Calculated properties

At the PBEsol level, the Sb_Te defect (site 1 of 5) in ordered GeS0.375Te0.625 (space group Pm) (on 1 of 10 sublattice sites) shows an a of 4.167 Å, a lattice parameter b of 4.009 Å, a c lattice constant of 22.89 Å, an average nearest-neighbor distance at the 6-coordinate dopant site of 2.900 Å and an atomic volume change ΔΩ/Ω_0 of -0.410 %. At the PBEsol level, ordered AlP0.5As0.5 (space group P4/mmm) shows an a of 3.639 Å, a c lattice constant of 5.147 Å, a D_calc of 3.896 g/cm3, an average nearest-neighbor distance ⟨d_NN⟩ of 2.573 Å and a mean Al–neighbor distance (6 nearest neighbors) of 2.573 Å. According to r²SCAN, Ag2CuPSe4 (space group C2) has an a of 8.392 Å, a lattice parameter b of 10.58 Å, a c lattice constant of 5.934 Å, a D_calc of 5.580 g/cm3, an average nearest-neighbor distance ⟨d_NN⟩ of 2.371 Å and a mean P–neighbor distance (4 nearest neighbors) of 2.250 Å. According to r²SCAN, the Co_Cu defect in Be2CuGaSe4 (beryllium copper gallium selenide) (space group I-42m) (on 1 of 4 sublattice sites) has an a of 5.365 Å, a c lattice constant of 10.81 Å, an average nearest-neighbor distance at the 4-coordinate dopant site of 2.381 Å and an atomic volume change ΔΩ/Ω_0 of -0.004 %. At the HSE06 level, Na2ZrTeO6 (space group R-3) shows an a of 5.513 Å, a c lattice constant of 13.61 Å, a D_calc of 5.016 g/cm3, an average nearest-neighbor distance ⟨d_NN⟩ of 2.018 Å and a smallest interatomic separation of 1.905 Å. At the PBEsol level, Fe2PdNi intermetallic (space group I4/mmm) shows an a of 3.617 Å and a c lattice constant of 7.344 Å. At the r²SCAN level, the Se_S defect (site 4 of 4) in Sc5S7 (scandium sulfide) (space group C2/m) (on 1 of 21 sublattice sites) shows an a of 12.09 Å, a lattice parameter b of 3.589 Å, a c lattice constant of 11.08 Å, an average nearest-neighbor distance at the 5-coordinate dopant site of 2.729 Å and an atomic volume change ΔΩ/Ω_0 of 0.675 %. At the r²SCAN level, Ca2MnIr4P3 (calcium manganese iridium phosphide) (space group P-4m2) (remark: not the ground state) shows an a of 4.030 Å and a c lattice constant of 10.05 Å. At the r²SCAN level, Y2Mn3FeSi4 (yttrium manganese iron silicide) (space group P-4m2) shows an a of 3.863 Å and a c lattice constant of 10.48 Å. At the r²SCAN level, Se substituting for P (next to 1 Al and 3 Ga) in Ga2AlBP4 (space group P3m1) (1 in 16) shows an a of 3.716 Å, a c lattice constant of 12.33 Å, an average nearest-neighbor distance at the 4-coordinate dopant site of 2.483 Å and an atomic volume change ΔΩ/Ω_0 of 1.264 %. According to HSE06, the Ti_Al defect in calcium titanate-type MgAl2O4 (on 1 of 12 sublattice sites) has an a of 2.789 Å, a lattice parameter b of 9.206 Å, a c lattice constant of 9.406 Å, an average nearest-neighbor distance at the 6-coordinate dopant site of 2.018 Å and an atomic volume change ΔΩ/Ω_0 of 1.647 %. According to r²SCAN, PtPd3Cu3 (space group R-3) has an a of 7.086 Å, a c lattice constant of 13.14 Å, a D_calc of 12.30 g/cm3, an average nearest-neighbor distance ⟨d_NN⟩ of 2.594 Å and a smallest interatomic separation of 2.587 Å. According to r²SCAN, Fe substituting for Co in Co2NiAgAl4 (space group C2/m) (1 in 8) has an a of 5.983 Å, a lattice parameter b of 11.66 Å, a c lattice constant of 2.907 Å, an average nearest-neighbor distance at the 14-coordinate dopant site of 2.681 Å and an atomic volume change ΔΩ/Ω_0 of 0.867 %. At the r²SCAN level, the Ni_Li defect in LiCaSb (lithium calcium antimonide) (space group Pnma) (on 1 of 8 sublattice sites) shows an a of 7.612 Å, a lattice parameter b of 4.633 Å, a c lattice constant of 8.223 Å, an average nearest-neighbor distance at the 4-coordinate dopant site of 2.756 Å and an atomic volume change ΔΩ/Ω_0 of -1.971 %. At the r²SCAN level, Hf substituting for Co in L12 TaCo3 (space group Pm-3m) (1 in 24) shows an a of 3.639 Å, an average nearest-neighbor distance at the 12-coordinate dopant site of 2.662 Å and an atomic volume change ΔΩ/Ω_0 of 3.208 %. At the r²SCAN level, rock-salt InAs shows an a of 5.686 Å. In the lab, SmPdP (P63/mmc) shows a = 4.198, c = 7.576 Å (Ni2In type). According to PBEsol, SmPdP (samarium palladium phosphide) (space group P6_3/mmc) has an a of 4.129 Å, a c lattice constant of 7.936 Å, a D_calc of 8.155 g/cm3, an average nearest-neighbor distance ⟨d_NN⟩ of 2.623 Å and a smallest interatomic separation of 2.384 Å. At the r²SCAN level, the Sn_Ga defect in PdNiCuGa intermetallic (space group I-4m2) (on 1 of 8 sublattice sites) shows an a of 3.856 Å, a c lattice constant of 6.876 Å, an average nearest-neighbor distance at the 12-coordinate dopant site of 2.680 Å and an atomic volume change ΔΩ/Ω_0 of 1.641 %. According to r²SCAN, the Al_W defect in SrWO4 (strontium tungsten oxide) (space group C2/c) (on 1 of 4 sublattice sites) has an a of 7.672 Å, a lattice parameter b of 12.00 Å, a c lattice constant of 5.430 Å, an average nearest-neighbor distance at the 4-coordinate dopant site of 1.764 Å and an atomic volume change ΔΩ/Ω_0 of -0.140 %. According to rVV10, InS2 (indium sulfide) (space group C2/m) has an a of 7.104 Å, a lattice parameter b of 3.821 Å, a c lattice constant of 10.46 Å, a D_calc of 4.213 g/cm3, an average nearest-neighbor distance ⟨d_NN⟩ of 2.406 Å and an average S nearest-neighbor distance of 2.327 Å. According to r²SCAN, HfZr2SiC4 (space group P3m1) has an a of 3.461 Å and a c lattice constant of 11.44 Å. According to r²SCAN, the Cu_Ru defect in Ru3Ir intermetallic (space group P6_3/mmc) (on 1 of 18 sublattice sites) has an a of 5.413 Å, a c lattice constant of 4.289 Å, an average nearest-neighbor distance at the 12-coordinate dopant site of 2.683 Å and an atomic volume change ΔΩ/Ω_0 of -0.362 %. According to r²SCAN, MgV2O4 (magnesium vanadium oxide) (space group P3m1) has an a of 5.927 Å and a c lattice constant of 14.58 Å. According to r²SCAN, Sr3Pt4Ge2 (strontium platinum germanide) (space group C2/m) has an a of 11.53 Å, a lattice parameter b of 4.305 Å and a c lattice constant of 9.138 Å.